Simulation summary

According to r²SCAN, O in the asymmetric (8 9̄ 1 5)/(4 3̄ 1̄ 1̄5) boundary of a 86°-misoriented hcp Ru bicrystal (lowest-energy solute arrangement identified, 1.93 per nm²) (remark: the solute changed the boundary's structure) has a shortest O-Ru distance of 2.00 Å, a mean Bader charge of the O solute atoms of -0.98 e and a mean Voronoi volume of the O solute atoms of 12.0 Å³.